BaMgPt2Al (space group I-4m2), (100) surface, 4.3 Å film by PBEsol -> surface energy γ 0.93 J/m2
MnCoNi2 (space group I4/mmm, No. 139) by HSE06 -> computed energy gap 0.00 eV